According to r²SCAN+U shifted to the HSE06 gap, LiFeSi2O6 (space group P21/c) has a refractive index at 589 nm at 34° to the c axis of 1.77, a refractive index nb at 589 nm of 1.79 and a 589 nm refractive index along an indicatrix axis inclined at 46° to a of 1.80.
At the HSE06 level, Ba3NiIr2O9 (space group P63/mmc) shows an electron effective mass m* of 5.90 mₑ.